First-principles data

| formula | space group | functional | heat of formation [eV/atom] |
|---|---|---|---|
| Au6Cu2Ga | P42/mnm | DFT (r2SCAN) | -0.1 |
| CaAsP | Pm | DFT (r2SCAN) | -0.8 |
| B3Dy2Na3O9 | Amm2 | DFT (r2SCAN) | -2.9 |
| Al2Cu3Zn | P4/mmm | DFT (r2SCAN) | -0.2 |
| Fr5O6Os | C2/m | DFT (r2SCAN) | -1.4 |
| BaRuSn4 | I4/mcm | DFT (r2SCAN) | -0.3 |
| AlCl6Fr2Tl | Fm-3m | r2SCAN+rVV10 | -2.0 |
| HfScZr14 | Amm2 | DFT (r2SCAN) | 0.1 |
| NaGdHgF6 | P3 | DFT (r2SCAN) | -3.2 |
| BiF8K3 | C2/c | DFT (r2SCAN) | -2.6 |
| ErCuSi | P63/mmc | DFT (r2SCAN) | -0.7 |
| Pd14TiV | P4/mmm | DFT (r2SCAN) | -0.3 |
| CGaSbSc4 | Cmcm | DFT (r2SCAN) | -0.9 |
| Ni8SbAs2 | C2/m | DFT (r2SCAN) | -0.2 |
| Au4ClCs5 | Immm | DFT (r2SCAN) | -0.7 |
| Cs2KPuCl6 | P21/c | r2SCAN+U | -2.4 |
| Cr4Ir5V | P4/mmm | DFT (r2SCAN) | -0.3 |
| Ag2GePd6 | P-62m | DFT (r2SCAN) | -0.2 |
| Ga2MgRh | P21/c | DFT (r2SCAN) | -0.6 |
| Nb2O7Ra2 | Cmc21 | DFT (r2SCAN) | -3.1 |
| Ba4OP2 | I4/mmm | r2SCAN+rVV10 | -1.7 |
| C16H12Cl2O2S | P-1 | r2SCAN+rVV10 | -0.1 |
| Na2Sc2Se6U | C2/m | r2SCAN+rVV10 | -1.7 |
| CrW8 | I4/mmm | DFT (r2SCAN) | 0.1 |